Simulation summary

crystal  symmetry  theory  result  lab value
Y₄GaGe₂  I-42d  r2SCAN  crystallographic density Dx 5.43 g/cm^3; formation energy with respect to competing phases 70 meV per atom; cohesion energy 4.71 eV atom⁻¹; density of states at the Fermi level 0.77 per eV per atom  -
β-Nb₂C  -  r2SCAN  crystallographic density Dx 7.80 g/cm^3; formation energy with respect to competing phases 21 meV per atom; cohesion energy 7.40 eV atom⁻¹; density of states at the Fermi level 0.37 per eV per atom  Nb2C (Mo2C type, hexagonal, P63/mmc): density 7.85 g/cm³ (calculated from the lattice); Nb2C (hexagonal, P63/mmc): cohesive energy 8.1 eV per atom (atomization energy from thermochemical data at 298 K)
Li₃B₄N₅  Cm  r2SCAN+rVV10  crystallographic density Dx 2.11 g/cm^3; formation energy with respect to competing phases 137 meV per atom; cohesion energy 5.56 eV atom⁻¹  -
Ca₅(AsO₄)₃F  P-1  r2SCAN  crystallographic density Dx 3.77 g/cm^3; formation energy with respect to competing phases -28 meV per atom; cohesion energy 5.22 eV atom⁻¹  Ca5(AsO4)3F (svabite, P63/m): density 3.708 g/cm³ (calculated from X-ray cell)
RbHg₃  P6₃/mmc  r2SCAN  crystallographic density Dx 8.61 g/cm^3; formation energy with respect to competing phases 18 meV per atom; cohesion energy 0.77 eV atom⁻¹; density of states at the Fermi level 0.51 per eV per atom  -
MgSc₂S₄  P2/m  r2SCAN+rVV10  crystallographic density Dx 2.88 g/cm^3; cohesion energy 5.26 eV atom⁻¹  -
Na₃Ge₃AsP₂  P3m1  r2SCAN  crystallographic density Dx 3.48 g/cm^3; formation energy with respect to competing phases 24 meV per atom  -
TlPt2Se3  R-3m  r2SCAN+rVV10  crystallographic density Dx 9.68 g/cm^3; formation energy with respect to competing phases 11 meV per atom; cohesion energy 4.27 eV atom⁻¹  -
Cs2PtAu  P-3m1  r2SCAN+rVV10  crystallographic density Dx 7.48 g/cm^3; formation energy with respect to competing phases 41 meV per atom; cohesion energy 3.08 eV atom⁻¹; density of states at the Fermi level 0.09 per eV per atom  -
In₂Ta₄O₁₁  R-3c  r2SCAN  crystallographic density Dx 8.75 g/cm^3; cohesion energy 6.68 eV atom⁻¹  -
CaSO₄  I4₁/amd  r2SCAN  crystallographic density Dx 3.05 g/cm^3; formation energy with respect to competing phases 16 meV per atom; cohesion energy 5.11 eV atom⁻¹  CaSO4 (Cmcm): cohesive energy 2887.8 kJ/mol (298.15 K, enthalpy of atomisation at 298 K); CaSO4 (orthorhombic, Cmcm): density 2.96 g/cm³ (298 K)
Ba3Ge4Ta6O26  P-62m  r2SCAN  crystallographic density Dx 6.46 g/cm^3; formation energy with respect to competing phases 15 meV per atom; cohesion energy 6.49 eV atom⁻¹  -
CsCuF₄  I4/mcm  r2SCAN+rVV10  crystallographic density Dx 4.06 g/cm^3; formation energy with respect to competing phases 64 meV per atom; cohesion energy 3.57 eV atom⁻¹  -
CsInPo₂  C2/c  r2SCAN+rVV10  crystallographic density Dx 6.19 g/cm^3; cohesion energy 2.79 eV atom⁻¹  -
Li₃PdHF₂  P3m1  r2SCAN  crystallographic density Dx 4.14 g/cm^3; formation energy with respect to competing phases 84 meV per atom; cohesion energy 3.75 eV atom⁻¹; density of states at the Fermi level 0.08 per eV per atom  -
Zr₂Ag  I4/mmm  r2SCAN  crystallographic density Dx 7.55 g/cm^3; formation energy with respect to competing phases -16 meV per atom; cohesion energy 4.85 eV atom⁻¹; density of states at the Fermi level 0.53 per eV per atom  -
Na₂CS₃  C2/c  r2SCAN+rVV10  crystallographic density Dx 1.68 g/cm^3; formation energy with respect to competing phases 194 meV per atom; cohesion energy 3.70 eV atom⁻¹  -
HfZrN₂  R-3m  PBEsol  crystallographic density Dx 10.65 g/cm^3; density of states at the Fermi level 0.31 per eV per atom  -
Ta₂Nb₃  I4/mmm  r2SCAN  crystallographic density Dx 11.81 g/cm^3; formation energy with respect to competing phases -3 meV per atom; cohesion energy 7.04 eV atom⁻¹; density of states at the Fermi level 1.33 per eV per atom  -
YAl₂AsSe₆  P1  r2SCAN  crystallographic density Dx 4.20 g/cm^3; formation energy with respect to competing phases 34 meV per atom; cohesion energy 3.99 eV atom⁻¹  -
Zr₂AsN  R-3m  r2SCAN  crystallographic density Dx 7.08 g/cm^3; cohesion energy 6.23 eV atom⁻¹; density of states at the Fermi level 0.194 per eV per atom  -
TiSnO₄  Pc  r2SCAN  crystallographic density Dx 5.64 g/cm^3; formation energy with respect to competing phases 27 meV per atom; cohesion energy 5.79 eV atom⁻¹  -
Sr₂ScO₂(AsO₄)  Cmc2₁  r2SCAN  crystallographic density Dx 4.32 g/cm^3; formation energy with respect to competing phases 71 meV per atom; cohesion energy 5.60 eV atom⁻¹  -
La5Ru2  C2/c  r2SCAN  crystallographic density Dx 7.06 g/cm^3; formation energy with respect to competing phases 6 meV per atom; cohesion energy 4.89 eV atom⁻¹; density of states at the Fermi level 0.95 per eV per atom  -
K₂MgMo₂O₈·2H₂O  P-1  r2SCAN+rVV10  crystallographic density Dx 3.13 g/cm^3; formation energy with respect to competing phases -15 meV per atom; cohesion energy 4.82 eV atom⁻¹  density 3.037 g/cm³ (triclinic, X-ray density, X-ray powder diffraction)
NbSBr₃  C2  r2SCAN+rVV10  crystallographic density Dx 4.09 g/cm^3; formation energy with respect to competing phases 67 meV per atom; cohesion energy 3.84 eV atom⁻¹  -
KAlPo₂  I4/mcm  r2SCAN+rVV10  crystallographic density Dx 5.90 g/cm^3; formation energy with respect to competing phases -74 meV per atom; cohesion energy 3.11 eV atom⁻¹  -
LiICl₂  R-3m  r2SCAN+D4  crystallographic density Dx 3.17 g/cm^3; formation energy with respect to competing phases 69 meV per atom  -
LiCaAs  Pnma  r2SCAN+rVV10  crystallographic density Dx 3.34 g/cm^3; formation energy with respect to competing phases -85 meV per atom  -
BaRuHgGe  P4/nmm  PBEsol  crystallographic density Dx 8.25 g/cm^3; density of states at the Fermi level 0.44 per eV per atom  -
3R-ZnIn₂S₄  -  r2SCAN  crystallographic density Dx 4.33 g/cm^3; formation energy with respect to competing phases 69 meV per atom; cohesion energy 3.34 eV atom⁻¹  density 4.38 g/cm³ ((III)a layered polytype)
NiRuBeSi  F-43m  r2SCAN  crystallographic density Dx 7.66 g/cm^3; formation energy with respect to competing phases 11 meV per atom; cohesion energy 5.41 eV atom⁻¹; density of states at the Fermi level 0.40 per eV per atom  -